Simulation summary

Calculations on DyPtSi3 (space group I4mm) with r²SCAN yield a magnetic moment per atom of 0.9 μB per atom.
Calculations on Pt2Cu3Ag3 (space group #69) with EAM (force field) yield a ΘD (elastic) of 267.5 K.
Calculations on CaPdAlSi2 (space group I-4m2) (+3.6% biaxial strain in the (100) plane, other dimensions held) with HSE yield a theoretical band-gap energy of 0.0 eV.
With PET-MAD-S 1.6 (machine-learned potential), we obtain for Ca2Ga2In (space group #71) an isotropic shear modulus μ (Hill approximation) of 24.36 GPa, a Young's modulus E in the Hill approximation of 61.35 GPa, a Poisson's ratio from the Hill-averaged bulk and shear moduli of 0.259, a polycrystalline P-wave velocity of 4.111 km/s, a transverse acoustic velocity vT in polycrystalline form of 2.344 km/s and a ΘD (elastic) of 265.1 K.
Calculations on MgCdZn2O4 (space group #25) with r2SCAN+rVV10 yield a formation enthalpy of -1.8 eV per atom.
With GGA-PBEsol, we obtain for MnFe3 (space group #221) (remark: doubtful) a formation enthalpy of 0.0 eV per atom.
With vdW-DF3-opt2, we obtain for ordered Ge0.75Si0.25 (space group #51) (-3% biaxial strain in the (010) plane) a strain-induced change in total energy of 21.16 meV/atom and an average in-plane stress (σxx + σyy)/2 (tensile > 0) of -4.969 GPa.
Calculations on V6Sn2O (space group #225) with GGA-PBEsol yield a formation enthalpy of -0.5 eV per atom.